First-principles data

formula & symmetry & theory & remark & result \\
\hline
Na2LiAu3C6 & R32, #155 & DFT-HSE06 & - & compression modulus 40 GPa \\
AgMn2InTe4 & I-42m, #121 & MS0 & - & magnetic moment per atom 0.00 Bohr magnetons per atom \\
SrPb2O2Br2 & C2/m, #12 & DFT (LDA) & doubtful: it includes the strain energy of another functional's geometry & E_f -1.85 eV atom⁻¹ \\
LuTa2Ge2 & I4/mmm, #139 & MACE-MPA-0 (machine-learned potential) & without LO-TO splitting & highest optical phonon frequency at Γ 257 cm⁻¹ \\